formula  symmetry  case  theory  remark  result
magnesium platinum silicide (MgPtSi)  #62  (100) surface plane  r²SCAN  -  work function Φ 3.34 eV
Rb3BiO  Cm  (31-1) surface  r²SCAN+rVV10  may be polar  surface energy per unit area 0.32 J m⁻²
potassium niobium selenide (KNbSe2)  #194  -  r²SCAN+rVV10  -  G-modulus 41 GPa; elastic modulus (E) 102 GPa
thallium scandium sulfide (TlSc3S5)  #62  -  HSE06  -  calculated energy band gap 2.19 eV
tantalum vanadium oxide (TaVO4)  #109  -  HSE06  -  calculated minimum vertical gap between the valence and conduction bands 2.79 eV; calculated SOC-corrected band gap 2.75 eV
BaLaAlTiO6(001) slab  #100  -  PBEsol  may be polar  surface energy per unit area 1.20 J m⁻²
cesium scandium telluride (Cs2Sc6Te9)  #189  -  r²SCAN+rVV10  -  G-modulus 19 GPa; elastic modulus (E) 47 GPa
LaPaTi2N4  Pmmn  -  r²SCAN  -  calculated energy band gap 0.00 eV
palladium sulfide (Pd3S)  #63  -  r²SCAN  -  volume 15.8 A^3/atom
MnGa3Nb11WO36  #1  -  r²SCAN  -  B0 98 GPa
Mg7Cd3Zn2As8  Pmm2  -  r²SCANh  -  heat of formation -0.55 eV atom⁻¹
nickel cobalt telluride (NiCo4Te10)  #12  -  r²SCAN  -  B0 64 GPa